Formula  Symmetry  Case  Functional  Remark  Result
amorphous HfO2 with 6.7 OH per nm²  -  reaction O-H* + Hf(MeCp)2Me(OMe) → O-Hf(MeCp)2Me* + MeOH (Hf(MeCp)2Me(OMe) = methoxo(methyl)bis(methylcyclopentadienyl)hafnium) at a full inhibitor layer of aniline (bound by aniline + OH* → C6H6N* + H2O; 4.2 per nm²), 1.19 nm² cell, gas at 10 Pa  transition-state theory on r2SCAN+rVV10  not checked against measurements; a surface atom is drawn up, over an unknown barrier; from a constrained structure, not a true saddle; one patch of a glass that a learned potential made; the final products' energy is unknown; with estimated vibrations  log10 of the net rate per site in s⁻¹, ignoring competing reactions (150 °C) -40.3; log10 of the net rate per site in s⁻¹, ignoring competing reactions (250 °C) -33.4; log10 of the net rate per site in s⁻¹, ignoring competing reactions (350 °C) -28.7
wurtzite GaN  P63mc  interstitial Ta, in the growth that favours it most, with chemical potentials relative to the elements of -1.4 eV for Ta  r2SCAN with HSE06 band edges  a lower state may be missing; not checked against measurements  formation energy with Fermi level at valence band top (charge +1) 7.77 eV